First-principles data

TiFeIrGa in F-43m was studied in r2SCAN shifted to the HSE06 gap, where its α<sub>direct</sub> at λ = 589 nm equals 69 per μm and its theoretical maximum power conversion efficiency of a 0.5 μm thick solar cell from direct absorption equals 28.1 %.
Sr<sub>3</sub>N<sub>2</sub> in Ia-3, cubic was studied in r2SCAN shifted to the HSE06 gap, where its α<sub>direct</sub> at λ = 589 nm equals 3.2 per μm and its theoretical maximum power conversion efficiency of a 0.5 μm thick solar cell from direct absorption equals 12.4 %.
Fr<sub>2</sub>Pb<sub>2</sub>O<sub>3</sub> in I2<sub>1</sub>3, cubic was studied in r2SCAN+rVV10 shifted to the HSE06 gap, where its α<sub>direct</sub> at λ = 589 nm equals 0.00 per μm and its theoretical maximum power conversion efficiency of a 0.5 μm thick solar cell from direct absorption equals 11.9 %.
Within r2SCAN shifted to the HSE06 gap, Ag<sub>3</sub>AsO<sub>4</sub> in P-43n, cubic is found to have an α<sub>direct</sub> at λ = 589 nm of 2.1 per μm and a theoretical maximum power conversion efficiency of a 0.5 μm thick solar cell from direct absorption of 26.1 %.
Within r2SCAN+rVV10 shifted to the HSE06 gap, Lu<sub>2</sub>ZnSe<sub>4</sub> in Fd-3m, cubic is found to have an α<sub>direct</sub> at λ = 589 nm of 0.50 per μm and a theoretical maximum power conversion efficiency of a 0.5 μm thick solar cell from direct absorption of 16.4 %.
Within r2SCAN shifted to the HSE06 gap, LiTiCoSi in F-43m, cubic is found to have an α<sub>direct</sub> at λ = 589 nm of 0.00 per μm and a theoretical maximum power conversion efficiency of a 0.5 μm thick solar cell from direct absorption of 11.2 %.
gamma-CuI was studied in r2SCAN+rVV10 shifted to the HSE06 gap, where its α<sub>direct</sub> at λ = 589 nm equals 0.00 per μm and its theoretical maximum power conversion efficiency of a 0.5 μm thick solar cell from direct absorption equals 7.7 %.
LiNbIrAl in F-43m, cubic was studied in r2SCAN shifted to the HSE06 gap, where its α<sub>direct</sub> at λ = 589 nm equals 34 per μm and its theoretical maximum power conversion efficiency of a 0.5 μm thick solar cell from direct absorption equals 9.0 %.
Within r2SCAN shifted to the HSE06 gap + SOC, ordered Cd<sub>0.25</sub>Zn<sub>0.75</sub>Te in P-43m, cubic is found to have an α<sub>direct</sub> at λ = 589 nm of 2.4 per μm and a theoretical maximum power conversion efficiency of a 0.5 μm thick solar cell from direct absorption of 24.4 %.
Tl<sub>2</sub>CeNpO<sub>6</sub> in Fm-3m, cubic was studied in r2SCAN shifted to the HSE06 gap, where its α<sub>direct</sub> at λ = 589 nm equals 0.00 per μm and its theoretical maximum power conversion efficiency of a 0.5 μm thick solar cell from direct absorption equals 8.3 %.
Within r2SCAN shifted to the HSE06 gap, MoSCl in F-43m, cubic is found to have an α<sub>direct</sub> at λ = 589 nm of 1.0 per μm and a theoretical maximum power conversion efficiency of a 0.5 μm thick solar cell from direct absorption of 18.7 %.
Within r2SCAN shifted to the HSE06 gap + SOC, Bi<sub>3</sub>Al<sub>5</sub>S<sub>12</sub> in Ia-3d, cubic is found to have an α<sub>direct</sub> at λ = 589 nm of 0.00 per μm and a theoretical maximum power conversion efficiency of a 0.5 μm thick solar cell from direct absorption of 16.0 %.
Within r2SCAN shifted to the HSE06 gap, LiZrPdAl in F-43m is found to have an α<sub>direct</sub> at λ = 589 nm of 64 per μm and a theoretical maximum power conversion efficiency of a 0.5 μm thick solar cell from direct absorption of 21.9 %.
Within r2SCAN+rVV10 shifted to the HSE06 gap, SrCaAuSb in F-43m, cubic is found to have an α<sub>direct</sub> at λ = 589 nm of 61 per μm and a theoretical maximum power conversion efficiency of a 0.5 μm thick solar cell from direct absorption of 24.0 %.
Within r2SCAN+rVV10 shifted to the HSE06 gap, AgAl<sub>5</sub>Te<sub>8</sub> in F-43m, cubic is found to have an α<sub>direct</sub> at λ = 589 nm of 8.1 per μm and a theoretical maximum power conversion efficiency of a 0.5 μm thick solar cell from direct absorption of 15.9 %.
CsNbN<sub>2</sub> in Fd-3m, cubic was studied in r2SCAN shifted to the HSE06 gap, where its α<sub>direct</sub> at λ = 589 nm equals 0.00 per μm and its theoretical maximum power conversion efficiency of a 0.5 μm thick solar cell from direct absorption equals 10.7 %.
K<sub>3</sub>BiTe<sub>3</sub> in P2<sub>1</sub>3, cubic was studied in r2SCAN shifted to the HSE06 gap + SOC, where its α<sub>direct</sub> at λ = 589 nm equals 20 per μm and its theoretical maximum power conversion efficiency of a 0.5 μm thick solar cell from direct absorption equals 25.8 %.
Within r2SCAN+rVV10 shifted to the HSE06 gap, Ca<sub>6</sub>ZrSe<sub>8</sub> in Fm-3m, cubic is found to have an α<sub>direct</sub> at λ = 589 nm of 0.00 per μm and a theoretical maximum power conversion efficiency of a 0.5 μm thick solar cell from direct absorption of 10.6 %.
Within r2SCAN shifted to the HSE06 gap, Ag7PS6 in P213 is found to have an α<sub>direct</sub> at λ = 589 nm of 2.3 per μm and a theoretical maximum power conversion efficiency of a 0.5 μm thick solar cell from direct absorption of 21.8 %.
Within r2SCAN shifted to the HSE06 gap, TiMnRuSb in F-43m, cubic is found to have an α<sub>direct</sub> at λ = 589 nm of 4.3 per μm and a theoretical maximum power conversion efficiency of a 0.5 μm thick solar cell from direct absorption of 11.6 %.
Cs<sub>2</sub>NaInI<sub>6</sub> in Fm-3m, cubic was studied in r2SCAN+rVV10 shifted to the HSE06 gap, where its α<sub>direct</sub> at λ = 589 nm equals 2.2 per μm and its theoretical maximum power conversion efficiency of a 0.5 μm thick solar cell from direct absorption equals 15.9 %.
Within r2SCAN shifted to the HSE06 gap, CdMnCr4Se8 in F-43m is found to have an α<sub>direct</sub> at λ = 589 nm of 8.0 per μm and a theoretical maximum power conversion efficiency of a 0.5 μm thick solar cell from direct absorption of 12.6 %.
half-Heusler VCoGe was studied in r2SCAN shifted to the HSE06 gap, where its α<sub>direct</sub> at λ = 589 nm equals 0.00 per μm and its theoretical maximum power conversion efficiency of a 0.5 μm thick solar cell from direct absorption equals 14.1 %.
Within r2SCAN shifted to the HSE06 gap, HfRuIrAl in F-43m, cubic is found to have an α<sub>direct</sub> at λ = 589 nm of 60 per μm and a theoretical maximum power conversion efficiency of a 0.5 μm thick solar cell from direct absorption of 18.3 %.